Calculated properties

Compound & Space group & Case & Method & Formation energy E_f [eV] \\
\hline
hafnium zirconium nitride HfZr3N4 & R-3m & neutral zirconium antisite on the hafnium site (Zr_Hf), vs. pure elements, 32 atoms/cell & PET-OMat-S (machine-learned potential) & 0.02 \\